First-principles data

MACE-MPA-0+D3(BJ) (machine-learned potential) run on In2S2Se [R-3m] finished: single-crystal elastic constant C44 = 17.53 GPa, Poisson's ratio ν_H in the Hill approximation = 0.282
PET-MAD-S 1.6 (machine-learned potential) run on Hf5NbN6 [R32, rhombohedral] finished: single-crystal elastic constant C44 = 163.5 GPa, Poisson's ratio ν_H in the Hill approximation = 0.179
SevenNet-l3i5 (machine-learned potential) run on ScNi2Ag [P4/mmm, tetragonal] finished: single-crystal elastic constant C44 = 61.28 GPa, Poisson's ratio ν_H in the Hill approximation = 0.343
PET-MAD-S 1.6 (machine-learned potential) run on ZrInAl2 [I-4m2] finished: single-crystal elastic constant C44 = 77.46 GPa, Poisson's ratio ν_H in the Hill approximation = 0.188, longitudinal sound velocity v_l (polycrystalline) = 5.760 km/s, transverse elastic wave velocity in the polycrystal = 3.571 km/s, elastic Debye temperature θ_D = 440.6 K